Calculated properties

Formula & Symmetry & System & Method & Formation enthalpy [eV] \\
\hline
TiZr2N3 & P-3m1 & neutral missing titanium atom (VTi), 24-atom cell, from the pure elements & PBE & 3.33 \\